transition-state theory on PBEsol with r2SCAN+rVV10's prefactor gives a single Ru adatom on W(110) with Zr in a quarter of its top layer (remark: not checked against measurements; the added element's arrangement is assumed) a k$_{hop}$ per path along the easiest direction (T = 25 °C) of 6.5e-19 s⁻¹, a k$_{hop}$ per path along the easiest direction (T = 100 °C) of 9.4e-13 s⁻¹, a k$_{hop}$ per path along the easiest direction (T = 250 °C) of 9.8e-06 s⁻¹ and a k$_{hop}$ per path along the easiest direction (T = 400 °C) of 0.076 s⁻¹. transition-state theory on r2SCAN+rVV10 gives a single adatom of Co on Ta(110) with one quarter of its top-layer sites taken by In (remark: not checked against measurements; functionals disagree on its spin; the added element's arrangement is assumed) a k$_{hop}$ per path along the easiest direction (T = 25 °C) of 3.1e-05 s⁻¹, a k$_{hop}$ per path along the easiest direction (T = 100 °C) of 0.084 s⁻¹, a k$_{hop}$ per path along the easiest direction (T = 250 °C) of 680 s⁻¹ and a k$_{hop}$ per path along the easiest direction (T = 400 °C) of 100000 s⁻¹.